[DD-PBE0 on HSE06 geometries] HfZrO4 in Pc, C on O's site next to Sc on Hf's site, polar orthorhombic phase, Hf and Zr in alternate (001) planes, charge 0, spin 1/2, on the O site with 2 Hf and 1 Zr at a mean 2.11 Å, about C1 symmetry, nucleus: Sc with 6 O at 2.03 to 2.28 Å and 1 C at 2.26 Å, part of the defect, 2.26 Å from the atom with the most spin (remark: transition-metal guests' couplings missed their lab check; this charge is never the stable one): isotropic ⁴⁵Sc hyperfine coupling a = -8.29 MHz, axial ⁴⁵Sc hyperfine coupling b (A∥ = a + 2b) = 2.99 MHz
[DFT-HSE06] ferroelectric orthorhombic hafnium dioxide, Sc-Si pair (Sc(Hf)–Si(Hf)), charge 0, spin 1/2, about C1 symmetry, nucleus: Sc with 7 O at 2.03 to 2.57 Å, part of the defect, 2.57 Å from the atom with the most spin (remark: transition-metal guests' couplings missed their lab check; a lower, rearranged state exists; the electron may be partly the host's own): isotropic ⁴⁵Sc hyperfine coupling a = -1.04 MHz, axial ⁴⁵Sc hyperfine coupling b (A∥ = a + 2b) = 1.00 MHz
[DD-PBE0 on HSE06 geometries] magnesium monoxide (MgO), Sc-Sc pair (Sc(Mg)–Sc(Mg)), charge +1, spin 1/2, about D2h symmetry, nucleus: Sc with 6 O at 2.11 to 2.17 Å, part of the defect and with the most spin, mean of 2 alike (remark: transition-metal guests' couplings missed their lab check; the orbital term is left out, and may be large): isotropic ⁴⁵Sc hyperfine coupling a = -52.0 MHz, axial ⁴⁵Sc hyperfine coupling b (A∥ = a + 2b) = -20.7 MHz